{"formula": "clean m-ZrO2(-111)", "case": "C atom (bonded to 2 H, N and C; one of 4 alike) of intact adsorbed SiH2(NEt2)2, surface coverage 0.75 nm⁻²", "xc": "r2SCAN+rVV10", "minimum C–H bond length [Å]": 1.09, "longest C–H bond [Å]": 1.10, "interatomic distance between bonded C and N atoms [Å]": 1.46, "bond length d(C-C) [Å]": 1.53, "height relative to the topmost heavy atom of the surface before adsorption [Å]": 2.8}
{"formula": "bare θ-TaN(0001), ending in Ta", "case": "C atom (in C4H12NSi; bonded to 3 H and Si, and to Ta of the surface) of reacted SiMe2(NMe2)2 (split into C4H12NSi (on Ta) and C2H6N (on Ta)), surface coverage 1.12 nm⁻²", "xc": "r2SCAN+rVV10", "remark": "the surface is metastable, as it has a lower form; other products may be lower", "minimum C–H bond length [Å]": 1.09, "longest C–H bond [Å]": 1.13, "interatomic distance between bonded C and Si atoms [Å]": 1.92, "adsorbate–substrate bond distance d(C–Ta) [Å]": 2.62, "height relative to the topmost heavy atom of the surface before adsorption [Å]": 2.7}
{"formula": "hydroxylated (0001) slab of hexagonal La2O3 (OH coverage: 10.0 nm⁻²)", "case": "C atom (in C6H17N2OZr; bonded to 2 H, N and C; one of 2 alike) of the adsorbed product of the step O-Zr(NEtMe)3* + H2O → O-Zr(NEtMe)2(OH)* + HNEtMe (earlier: Zr(NEtMe)4 binds at O-H and loses NEtMe as HNEtMe), surface coverage 0.83 nm⁻²", "xc": "r2SCAN+rVV10", "remark": "one of several forms of this termination; the surface is metastable, as it has a lower form; the product may have lower forms", "minimum C–H bond length [Å]": 1.10, "longest C–H bond [Å]": 1.11, "interatomic distance between bonded C and N atoms [Å]": 1.45, "bond length d(C-C) [Å]": 1.53, "height relative to the topmost heavy atom of the surface before adsorption [Å]": 2.6}
{"formula": "clean (010)-oriented NiSi surface (Pnma convention, b shorter than a and c)", "case": "C atom (bonded to 3 H and N; C-N 1.48 Å; one of 2 alike) of intact adsorbed Ta(NMe2)5, surface coverage 0.44 nm⁻²", "xc": "r2SCAN+rVV10", "remark": "the thin slab distorts; the surface is metastable, as it has a lower form; at best metastable, as a reacted form is lower", "minimum C–H bond length [Å]": 1.09, "longest C–H bond [Å]": 1.10, "height relative to the topmost heavy atom of the surface before adsorption [Å]": 3.0}
{"formula": "NH2- and NH-covered beta-phase Si3N4(0001) (6.0 and 6.0 per nm², respectively)", "case": "C atom (in a molecule with no bond to the surface; bonded to 3 H and N; one of 6 alike) of intact adsorbed ZrCp(NMe2)3, surface coverage 0.67 nm⁻²", "xc": "r2SCAN+rVV10", "minimum C–H bond length [Å]": 1.09, "longest C–H bond [Å]": 1.10, "interatomic distance between bonded C and N atoms [Å]": 1.45, "height relative to the topmost heavy atom of the surface before adsorption [Å]": 2.5}
{"formula": "clean Al(111) surface", "case": "C atom (bonded to 3 H and N; one of 6 alike) of intact adsorbed ZrCp(NMe2)3, surface coverage 0.91 nm⁻²", "xc": "r2SCAN+rVV10", "remark": "partly dissociated, with a bond stretched by over 18%", "minimum C–H bond length [Å]": 1.09, "longest C–H bond [Å]": 1.10, "interatomic distance between bonded C and N atoms [Å]": 1.46, "height relative to the topmost heavy atom of the surface before adsorption [Å]": 3.8}
{"formula": "clean Pd(111) surface", "case": "C atom (bonded to 3 H and Si; one of 2 alike) of intact adsorbed SiMe2(NMe2)2, surface coverage 0.95 nm⁻²", "xc": "r2SCAN+rVV10", "minimum C–H bond length [Å]": 1.09, "longest C–H bond [Å]": 1.10, "interatomic distance between bonded C and Si atoms [Å]": 1.85, "height relative to the topmost heavy atom of the surface before adsorption [Å]": 3.1}
{"formula": "AlN(10-10), with one OH on each top Al and one H on each top N", "case": "C atom (bonded to 3 H and Al; one of 3 alike) of intact adsorbed AlMe3, coverage 1.08 per nm²", "xc": "r2SCAN+rVV10", "remark": "the surface is metastable, as it has a lower form", "minimum C–H bond length [Å]": 1.09, "longest C–H bond [Å]": 1.10, "interatomic distance between bonded C and Al atoms [Å]": 1.99, "height relative to the topmost heavy atom of the surface before adsorption [Å]": 1.8}
{"formula": "clean (100) surface of TiN", "case": "C atom (bonded to 2 H, N and C; C-N 1.45 Å, C-C 1.53 Å) of intact adsorbed Hf(NEtMe)4, surface coverage 0.56 nm⁻²", "xc": "r2SCAN+rVV10", "minimum C–H bond length [Å]": 1.09, "longest C–H bond [Å]": 1.11, "height relative to the topmost heavy atom of the surface before adsorption [Å]": 5.4}
{"formula": "amorphous HfO2 with 6.7 OH per nm²", "case": "C atom (in C4H12HfN2; bonded to 3 H and N; one of 4 alike) of the adsorbed product of the step O-H* + O-Hf(NMe2)3* → (O)2Hf(NMe2)2* + HNMe2 (earlier: Hf(NMe2)4 binds at O-H and loses NMe2 as HNMe2), coverage 0.84 per nm²", "xc": "r2SCAN+rVV10", "remark": "one small patch, and a learned potential made the glass; the product may have lower forms", "minimum C–H bond length [Å]": 1.09, "longest C–H bond [Å]": 1.10, "interatomic distance between bonded C and N atoms [Å]": 1.46, "height relative to the topmost heavy atom of the surface before adsorption [Å]": -0.4}
{"formula": "clean Co(0001) surface", "case": "C atom (bonded to 2 H, O and C) of intact adsorbed BuOH, surface coverage 1.19 nm⁻²", "xc": "r2SCAN+rVV10", "minimum C–H bond length [Å]": 1.09, "longest C–H bond [Å]": 1.10, "interatomic distance between bonded C and O atoms [Å]": 1.45, "bond length d(C-C) [Å]": 1.51, "height relative to the topmost heavy atom of the surface before adsorption [Å]": 3.2}
{"formula": "Ge(100)-p(2×2) (clean, buckled dimers)", "case": "C atom (bonded to 3 H and N; one of 6 alike) of intact adsorbed ZrCp(NMe2)3, surface coverage 0.78 nm⁻²", "xc": "r2SCAN+rVV10", "minimum C–H bond length [Å]": 1.09, "longest C–H bond [Å]": 1.10, "interatomic distance between bonded C and N atoms [Å]": 1.48, "height relative to the topmost heavy atom of the surface before adsorption [Å]": 0.6}
{"formula": "fluorinated wurtzite ZnO(10-10) (F coverage 11.9 nm⁻²)", "case": "C atom (bonded to 3 H and N; one of 4 alike) of intact adsorbed SiMe2(NMe2)2, surface coverage 0.75 nm⁻²", "xc": "r2SCAN+rVV10", "remark": "the surface is metastable, as it has a lower form; a bond of the surface opens", "minimum C–H bond length [Å]": 1.09, "longest C–H bond [Å]": 1.10, "interatomic distance between bonded C and N atoms [Å]": 1.48, "height relative to the topmost heavy atom of the surface before adsorption [Å]": 1.4}
{"formula": "α-cristobalite SiO2(101) with 4.9 Q³ silanols/nm²", "case": "C atom (in C4H10GaO3; bonded to 2 H, O and C) of the adsorbed product of the step O-GaEt2* + O3 → O-GaEt(CH2CH2-OOOH)* (earlier: GaEt3 binds at O-H and loses Et as C2H6), surface coverage 0.61 nm⁻²", "xc": "r2SCAN+rVV10", "remark": "the product may have lower forms", "minimum C–H bond length [Å]": 1.09, "longest C–H bond [Å]": 1.10, "interatomic distance between bonded C and O atoms [Å]": 1.44, "bond length d(C-C) [Å]": 1.52, "height relative to the topmost heavy atom of the surface before adsorption [Å]": 1.9}
{"formula": "bare Cu(111)", "case": "C atom (bonded to 3 H and N; one of 8 alike) of intact adsorbed Ti(NMe2)4, coverage 0.67 per nm²", "xc": "r2SCAN+rVV10", "minimum C–H bond length [Å]": 1.09, "longest C–H bond [Å]": 1.10, "interatomic distance between bonded C and N atoms [Å]": 1.46, "height relative to the topmost heavy atom of the surface before adsorption [Å]": 3.3}